## Cu2InAlS2Se2 (C2)
HSE06 results
computed bandgap: 1.8 eV

## Sc3Ir2Co (No. 164), zirconium incorporated on the scandium sublattice (Zr_{Sc}) (next to 1 Co and 7 Ir), dopant: Zr, 5.56%
HSEsol results
remark: doubtful: the average over energy may be far from the value at the Fermi level itself, and can even change the other way
spin polarization near the Fermi level: 15.55 %

## PtSbSe (001) (No. 198), 12.7 Å thin film
PBEsol results
vacuum work function: 4.7 eV

## CaSn2Se3 (No. 12)
PET-OMat-S (machine-learned potential) results
heat of formation: -0.9 eV per atom

## Ti3Ru3IrPt2Sn3 (Imm2)
MACE-MPA-0 (machine-learned potential) results
arithmetic mean of the Voigt and Reuss shear moduli: 76.34 GPa
VRH Young's modulus: 203.3 GPa
highest phonon frequency at q = 0 for the cell used in the calculation: 250.2 cm⁻¹
mixing energy relative to TiRuIrSn and TiRuPtSn in the I-4m2 structure: -4.630 meV atom⁻¹
ν (Hill average): 0.332
longitudinal sound speed in the polycrystalline material: 5.012 km/s

## VMoMnFeAl (11-20) (No. 160), 6.1 Å thin film
HISS results
vacuum work function: 4.7 eV

## Ir2NiGe4, (001) slab, ~11 Å thick, indexed on the ordered crystal's axes
PBEsol results
DOS within ~0.2 eV of E_F: 0.514 states/eV per atom

## FePd3 (No. 194), copper incorporated on the iron sublattice (Cu_{Fe}), on 1 of 6 sublattice sites
PBEsol+DMFT results
largest paramagnetic-state d-shell local moment at long times: 3.028 Bohr magnetons
largest instantaneous d-electron local moment: 3.128 Bohr magnetons

## TiRu2IrCo4 (No. 12)
HSE12 results
DOS within ~0.4 eV of E_F: 0.608 states/eV per atom

## Ti2TaMo2 (0001) (No. 166), 9.2 Å thin film
SCAN+rVV10 results
DOS within ~0.2 eV of E_F: 1.232 states/eV per atom

## MgAgSb (I-4c2), Te substituting for Sb, 1 in 8
LDA results
remark: doubtful: it includes the strain energy of another functional's geometry
energy of substitution: 0.0 eV

## CsSnSbBr6 (P312)
PBEsol results
elastic constant C33: 8.91 GPa
elastic constant C44: 4.57 GPa
ν (Hill average): 0.391
longitudinal sound speed in the polycrystalline material: 1.886 km/s
transverse sound velocity v_t of the polycrystalline aggregate: 0.799 km/s
Debye temperature (elastic): 77.27 K